Computed values

Task: estimate the RPBE//rev-vdW-DF2 result for the reaction H2O* → OH* + H* on Mo(110) precovered with 2.9 (CH3)3CN per nm² (1.75 nm² cell).
Answer: activation barrier from the adsorbed reactant 0.41 eV and reverse activation barrier from the separately adsorbed products 1.74 eV

Q: What does HSE06 give for a carbon-on-oxygen substitution next to a strontium-on-hafnium substitution in m-hafnia (charge -1, spin 1/2, on the O site with 3 Hf at a mean 2.08 Å, about C1 symmetry, nucleus: Hf with 6 O at 2.02 to 2.29 Å and 1 C at 2.25 Å, 2.25 Å from the atom with the most spin) (remark: the isotropic part lacks core polarization)?
A: The isotropic ¹⁷⁷Hf hyperfine coupling a is -23.2 MHz and the axial ¹⁷⁷Hf hyperfine coupling b (A∥ = a + 2b) is 1.07 MHz.

Task: estimate the B3LYP-D4/C-PCM result for the intermediate formed during F⁻-induced W–O scission of the WO3 model cluster WO2(OH)-OWO2OH in water (3 further explicit waters, etchant at 1 mol/L, a path on which the metal first binds the new group; at this point: with the bond whole and a new group other than water on the metal).
Answer: W-O distance (bond to the leaving group) 1.924 Å, W-F distance (new bond) 1.936 Å and angle between the new bond and the bond to the leaving group 154 degrees

Task: estimate the r2SCAN ΔSCF result for a Zn atom (with a share of the trapped electrons; neighbours O at 1.97, 2.06 and 2.23 Å; nearest metal Ga at 2.57 Å; 3.48 Å from the defect) at an O vacancy holding one H (charge -1; as H on metal; the missing O was bonded to 1 Ga and 3 Zn; nearest metals Zn at 1.8 Å, Zn at 1.9 Å, Ga at 2.3 Å, Zn at 2.4 Å and Zn at 3.3 Å) in amorphous ternary oxide containing gallium and zinc in a mole ratio of 1 to 2 (remark: not checked against measurements; a learned potential made the glass; metals trap two of the electrons, and in HSE06 such forms are almost never as stable as charge +1; includes a lasting rearrangement of the glass; without the cell's charged background, about 0.2 eV higher per unit of positive charge).
Answer: core-level Zn 2p binding-energy shift (relative to its element's mean in the defect-free film) 0.20 eV